Calculated properties

Compound	Case	Theory	Remark	Mean initial-state O 1s binding-energy shift (relative to the same atoms without the defect) [eV]
InGaZnO₄ (amorphous, low density, 4.75 g/cm³)	12 non-hydroxyl O atoms (those within 4 Å of the defect) at interstitial H (charge -1; as a hydroxyl; nearest metals Zn at 2.5 Å, In at 2.6 Å, Zn at 2.6 Å, In at 3.0 Å and Zn at 3.0 Å)	DFT (r2SCAN)	not checked against measurements; a learned potential made the glass; it may ionize in a larger cell; metals trap two of the electrons, and in HSE06 such forms are almost never as stable as charge +1; without the cell's charged background, about 0.2 eV higher per unit of positive charge	0.01